Calculated properties

Crystal  Case  Method  Remark  ¹⁷O C_Q [MHz]  η (EFG)
amorphous InGaZnO4 of low density (5.53 g/cm³)  O atom (bonded to 3 In and 1 Zn; to 3 In without the defect; 3.01 Å from the defect) at interstitial H (charge -1; as H on metal; nearest metals Zn at 1.7 Å, In at 1.9 Å, Ga at 3.1 Å, Ga at 3.4 Å and Zn at 3.4 Å)  r2SCAN  such values missed their lab check; a learned potential made the glass; usually not the lowest form at this charge; the sign means little, as η is near 1  1.17  0.91